DFT results

The point defect Si_As in Ca3AsP2 in P-62m (1 in 6) was studied in HSE, where its calculated widest gap near the Fermi level equals 0.494 eV and its calculated gap between filled and empty levels equals 0.000 eV.
The point defect Sb_V in MoVSe2Te2 in P-6m2 (1 in 4) was studied in r2SCAN+D3(BJ), where its lattice constant a equals 3.525 Å, its lattice constant c equals 13.11 Å, its mean distance from the doped site to its 6 nearest neighbours equals 2.711 Å and its change in volume per atom equals 3.011 %.
A neutral Ni-on-Cu antisite in LaYNiCu in Amm2 (24-atom cell) was studied in r²SCAN, where its density of states within about 0.4 eV of the Fermi level equals 0.789 states/eV per atom.
The neutral point defect O_i in Co7NiB8 in Pm (32-atom cell) was studied in OFR2 (remark: doubtful: the average over energy may be far from the value at the Fermi level itself, and can even change the other way), where its density of states within about 0.4 eV of the Fermi level equals 0.385 states/eV per atom.